Computed values

C₈H₁₀Cl₂O₂Ru [P1̄, No. 2] by r2SCAN+rVV10 → field gradient Vzz (Ru) 8.24 ×10²¹ V/m², field gradient's asymmetry (Ru) 0.56, quadrupole coupling size (Ru) 91.6 MHz, highest NQR line (Ru) 26.1 MHz
MnCr2SnO6 [R3] by r2SCAN+U → mean electron effective mass 1.70 electron masses